Simulation summary

r²SCAN+rVV10 gives the reaction N-SiH2Me* + NH3 → N-SiHMe(NH2)* + H2 (co-reactant's ligand exchange; following N-H* + SiH3Me → N-SiH2Me* + H2; the grafted Si is bonded to one NH of the surface) on β-Si₃N₄(0001) (NH₂: 6.0/nm², NH: 6.0/nm²) (lateral cell size 1.50 nm²) (remark: this method missed its lab check on barriers) an activation energy Ea measured from the adsorbed state of 1.57 eV, an energy of the activated complex with the isolated reactants taken as zero of 1.25 eV, a reverse barrier from the adsorbed products of 1.78 eV and an overall barrier for reaction and desorption, taken as the largest uphill energy difference from any earlier to any later state of 1.57 eV.

r²SCAN+rVV10 gives the reaction O-H* + GaMe3 → O-GaMe2* + CH4 (first ligand exchange) on OH-functionalized amorphous InGaZnO₄ (6.9 groups/nm²) (lateral cell size 1.16 nm²) (remark: this method missed its lab check on barriers; one patch of a glass that a learned potential made) an activation energy Ea measured from the adsorbed state of 0.65 eV, an energy of the activated complex with the isolated reactants taken as zero of -0.68 eV and a reverse barrier from the adsorbed products of 1.68 eV.

ωB97M-V//r²SCAN+rVV10 gives the reaction AlCl3(g) → AlCl2* + Cl* (dissociative adsorption; AlCl2 goes to the N atom and Cl to the Ga atom) at two top atoms that face each other across a trough (bare Ga and bare N) on clean (101̄0) surface of GaN (lateral cell area of 1.32 nm²) (remark: r2SCAN+rVV10 missed its lab check on barriers) an Ea from the adsorbed state of 0.26 eV, a ΔE‡ measured from the infinitely separated reactants of -3.28 eV and an Ea,rev (from an intermediate) of 0.17 eV.

r²SCAN+rVV10 predicts that the reaction Ga(CH3)2* + H* → GaCH3* + CH4(g) (elimination from an adsorbed fragment; the group's CH3 leaves with the other site's H, and its Ga atom bonds to that site) at the two atoms of one dimer (Si-Ga(CH3)2 and Si-H) on otherwise H-covered Si(001)-2×1 (2.36 nm² cell) (remark: not checked against measurements) has a barrier height ΔE‡ of 1.89 eV and a reverse barrier from the adsorbed products of 1.19 eV.

RPBE//r²SCAN+rVV10 gives the reaction O-InEt2* + O3 → O-InEt(OOOEt)* (oxidant's insertion; following O-H* + InEt3 → O-InEt2* + C2H6; the grafted In is bonded to one O and one OH of the surface) on silanol-terminated SiO₂(101) in the α-cristobalite structure, αOH = 4.9 OH/nm² (single silanols only) (lateral cell area of 1.63 nm²) (remark: not checked against measurements; an electron probably moves on adsorption; its electronic state is in doubt; one determinant describes ozone poorly; the surface has already gained unpaired spins) an Ea from the adsorbed state of 0.14 eV.

HSE06-D3(BJ)//r²SCAN+rVV10 predicts that the reaction GeCl2(g) + Cl* → GeCl3* (insertion in a surface bond) at a surface Ge atom on Cl-terminated Ge(111) (lateral cell area of 1.25 nm²) (remark: not checked against measurements) has an Ea from the adsorbed state of 0.97 eV, a ΔE‡ measured from the infinitely separated reactants of 0.57 eV, an energy barrier of the reverse step of 0.95 eV and an overall activation energy, largest rise from any state to a later one of 0.97 eV.

rev-vdW-DF2//r²SCAN+rVV10 gives the reaction Si2H6(g) → SiH3* + SiH3* (dissociative adsorption) at the two atoms of one dimer (bare Ge and bare Ge) on otherwise H-covered Ge0.875Sn0.125(001)-2×1, strained to the lattice of Ge (−1.9%) (2.56 nm² cell) (remark: r2SCAN+rVV10 missed its lab check on barriers; one random arrangement of the alloy) an Ea from the adsorbed state of 0.43 eV, a ΔE‡ measured from the infinitely separated reactants of 0.05 eV, an energy barrier of the reverse step of 1.66 eV and an overall activation energy, largest rise from any state to a later one of 0.43 eV.

RPBE//r²SCAN+rVV10 gives the reaction O-Ti(NMe2)3* + H2O → O-Ti(NMe2)2(OH)* + HNMe2 (co-reactant's ligand exchange; following O-H* + Ti(NMe2)4 → O-Ti(NMe2)3* + HNMe2; the grafted Ti is bonded to two O of the surface) on hydroxylated ZrO₂(1̄11) of the monoclinic phase, with 4.5 bridging OH groups per nm² (lateral cell size 1.33 nm²) (remark: r2SCAN+rVV10 missed its lab check on barriers; a higher saddle may lie on the way; a lower path may exist; the barrier may be largely the molecule's release from another site) an activation energy Ea measured from the adsorbed state of 1.34 eV, an energy of the activated complex with the isolated reactants taken as zero of 0.85 eV and a reverse barrier from the adsorbed products of 0.55 eV.

HSE06-D3(BJ)//r²SCAN+rVV10 gives the ligand transfer F* + AlCl(CH3)2 → CH3* + AlFCl(CH3), which hands CH3 to the added Zr atom (originally bonded to 6 F) on β-ZrF₄(100) bearing one additional ZrF₄ unit (A = 1.54 nm² per surface cell) (remark: r2SCAN+rVV10 missed its lab check on barriers; a higher saddle may lie on the way; a lower path may exist; a surface atom is also pulled from its site) an Ea from the adsorbed state of 1.10 eV, a relative energy of the transition state, with the separated reactants as zero of -0.48 eV and a reverse barrier from the adsorbed products of 0.93 eV.

rev-vdW-DF2//r²SCAN+rVV10 gives the reaction O-H* + AlMe2(OiPr) → O-AlMe(OiPr)* + CH4 (first ligand exchange) on chlorinated α-Al₂O₃(0001) (terminal Cl: 5.1 per nm², bridging OH: 5.1 per nm²) (lateral cell area of 1.37 nm²) (remark: r2SCAN+rVV10 missed its lab check on barriers) an Ea from the adsorbed state of 1.22 eV, a ΔE‡ measured from the infinitely separated reactants of 0.08 eV, a reverse barrier from the adsorbed products of 2.23 eV and an energetic span of the reaction path, desorption included (largest rise from any state to a later one) of 1.22 eV.

rev-vdW-DF2//r²SCAN+rVV10 predicts that the etch step CH3F(g) → CH3 (on 1 Ge) + F (on 1 Si) (CH3F breaking its C-F bond) on bare Si₀.₅Ge₀.₅(100) surface, buckled-dimer p(2×2) phase (1.22 nm² slab model) (remark: not checked against measurements; one random arrangement of the alloy) has an Ea (from the adsorbed state) of 0.25 eV, a transition-state energy minus the sum of the isolated reactant energies of -0.09 eV, an Ea (reverse) of 2.65 eV and an overall activation energy (maximum energy increase from any state to any subsequent state) of 0.25 eV.

rev-vdW-DF2//r²SCAN+rVV10 predicts that the reaction As(CH3)3(g) → As(CH3)2* + CH3* (dissociative adsorption; As(CH3)2 goes to the As atom and CH3 to the Ga atom) at two bonded surface atoms (bare Ga and bare As) on clean (110) surface of GaAs (lateral cell area of 1.35 nm²) (remark: r2SCAN+rVV10 missed its lab check on barriers; a higher saddle may lie on the way; a lower path may exist) has an Ea from the adsorbed state of 2.34 eV, a ΔE‡ measured from the infinitely separated reactants of 1.40 eV and an energy barrier of the reverse step of 2.26 eV.